DFT results

r2SCAN meta-GGA run on trigonal Sr3Ga3Ge2SbO14 in P321, (11-21) surface plane finished: specific surface energy = 1.1 J/m2